DFT results

clean (110) surface of tantalum, reacted AlCl3 (split into Al (on Ta) and 3 × Cl (on Ta)), 0.81 nm⁻² coverage; r2SCAN on r2SCAN+rVV10 geometries (remark: other products may be lower); electron work function (EWF) with adsorbate 4.40 eV
the reactant complex of the gas-phase reaction MoO2Br2 + cyclo[NHSiH2NHSiH2] → MoO2(cyclo[NSiH2NHSiH2])Br + HBr, singlet; second reactant: a molecular model of a silazane ring of two Si; surface modeled: silicon nitride; ωB97X-D3(BJ); sum of Hirshfeld atomic charges Σq over the fragment from reactant 1 -0.20 e